Calculations on LaTaO4 (Cmc21) (-3.6% biaxial strain in the (001) plane) with DFT-PBE yield a longest distance from Ta to its first shell of neighbours of 2.220 Å and a strain normal to the (001) plane of 4.166 %.

With DFT-PBE, we obtain for TaSi₃C₄ (No. 8) (+1.5% biaxial strain in the (100) plane) a longest distance from Ta to its first shell of neighbours of 2.722 Å and a strain normal to the (100) plane of -0.957 %.

Calculations on TaNb7N8 (Pmm2) (+1.5% uniaxial strain along [010]) with DFT-r2SCAN yield a longest distance from Ta to its first shell of neighbours of 2.212 Å and a mean transverse strain of -0.280 %.

With DFT-PBE, we obtain for CoRhRuTa (No. 47) (at 2.5 GPa) a longest distance from Ta to its first shell of neighbours of 2.706 Å and a change in volume of -0.933 %.

Calculations on Sr₂AlTaO₆ (strontium aluminum tantalate) (No. 12) (+1.5% uniaxial strain along [010]) with DFT-PBEsol yield a longest distance from Ta to its first shell of neighbours of 1.988 Å and a mean transverse strain of -0.341 %.

With DFT-r2SCAN, we obtain for Nb₅TaN₆ (No. 44) (-1% uniaxial strain along [001]) a longest distance from Ta to its first shell of neighbours of 2.223 Å and a mean transverse strain of 0.216 %.

With DFT-r2SCAN, we obtain for ZrTaNb2N4 (Pmm2) (-3% biaxial strain in the (001) plane) a longest distance from Ta to its first shell of neighbours of 2.207 Å and a strain normal to the (001) plane of 1.984 %.

With r2SCAN+D3(BJ), we obtain for W₂NbTaSe₈ (No. 25) a longest distance from Ta to its first shell of neighbours of 2.583 Å.

With DFT-PBE, we obtain for NbTaNa₂O₆ (No. 38) (+0.8% uniaxial strain along [010]) a longest distance from Ta to its first shell of neighbours of 2.085 Å and a mean transverse strain of -0.220 %.

Calculations on Ta₂ScLaO₈ (No. 8) (-0.75% uniaxial strain along [001]) with DFT-PBEsol yield a longest distance from Ta to its first shell of neighbours of 2.150 Å and a mean transverse strain of 0.151 %.

With PBE+D3(BJ), we obtain for Mo₂NbTaS₈ (No. 44) (+2% biaxial strain in the (010) plane) a longest distance from Ta to its first shell of neighbours of 2.466 Å and a strain normal to the (010) plane of -0.501 %.

With DFT-PBEsol, we obtain for NbTaB₂ (No. 38) (+3% uniaxial strain along [100]) a longest distance from Ta to its first shell of neighbours of 2.535 Å and a mean transverse strain of -0.652 %.

With DFT-r2SCAN, we obtain for Ta6CN2 (C2/m) (-2.4% biaxial strain in the (001) plane) a longest distance from Ta to its first shell of neighbours of 2.178 Å and a strain normal to the (001) plane of 2.621 %.

Calculations on TiTaO₄ (No. 65) (+1.5% biaxial strain in the (100) plane) with DFT-PBE yield a longest distance from Ta to its first shell of neighbours of 2.045 Å and a strain normal to the (100) plane of -0.551 %.

Calculations on Ta₂SiGe (No. 25) (+1.5% uniaxial strain along [010]) with DFT-PBEsol yield a longest distance from Ta to its first shell of neighbours of 3.152 Å and a mean transverse strain of -0.599 %.

With DFT-PBE, we obtain for ScGaTa2O8 (Imm2) a longest distance from Ta to its first shell of neighbours of 2.083 Å.

Calculations on NbTa₂C₃ (No. 71) with DFT-PBE yield a longest distance from Ta to its first shell of neighbours of 2.240 Å.

Calculations on Co₁₂Nb₃Ta (No. 25) with DFT-PBEsol yield a longest distance from Ta to its first shell of neighbours of 2.572 Å.

With DFT-PBE, we obtain for Ta2O5 (Pmmn) (-2.25% biaxial strain in the (100) plane) a longest distance from Ta to its first shell of neighbours of 2.185 Å and a strain normal to the (100) plane of 1.628 %.

Calculations on Nb₄Ta₂AsP₅ (No. 44) with DFT-r2SCAN yield a longest distance from Ta to its first shell of neighbours of 2.590 Å.

Calculations on Mo₅Ta₃ (No. 47) (+1.5% biaxial strain in the (010) plane) with DFT-r2SCAN yield a longest distance from Ta to its first shell of neighbours of 3.256 Å and a strain normal to the (010) plane of -1.429 %.

Calculations on TaTi (No. 65) (+3% uniaxial strain along [100]) with DFT-PBEsol yield a longest distance from Ta to its first shell of neighbours of 2.812 Å and a mean transverse strain of -1.211 %.

With DFT (LDA), we obtain for Ti₃TaSi₄ (No. 47) (+1.2% biaxial strain in the (100) plane) a longest distance from Ta to its first shell of neighbours of 2.887 Å and a strain normal to the (100) plane of -1.133 %.

Calculations on VTa₃O₈ (No. 10) (-2% biaxial strain in the (001) plane) with DFT-PBE yield a longest distance from Ta to its first shell of neighbours of 2.126 Å and a strain normal to the (001) plane of 2.292 %.